Calculations on the reaction O-H* + O-ZnMe* → (O)2Zn* + CH4 (later ligand exchange; following O-H* + ZnMe2 → O-ZnMe* + CH4; the grafted Zn is bonded to one O of the surface) on amorphous SiO2 surface bearing 4.1 OH groups per nm² (lateral cell area of 1.45 nm²) with ωB97M-V//r2SCAN+rVV10 with a CCSD(T) cluster correction (remark: r2SCAN+rVV10 missed its lab check on barriers; may be largely strain; one patch of a glass that a learned potential made) yield an activation barrier of 1.29 eV and a reverse barrier (from the adsorbed products) of 1.41 eV.